Simulation summary

aqueous [WF3(OH)3]²⁻ (octahedral, triplet) was studied in B3LYP-D4/C-PCM with 12 explicit outer waters, where its mean W–F bond distance equals 2.057 angstrom, its mean W–O(hydroxo) distance equals 2.007 angstrom, its hydrogen-bond number N_HB (donor: solute, acceptor: outer waters) equals 3 and its hydrogen-bond number N_HB (donor: outer waters, acceptor: solute) equals 10.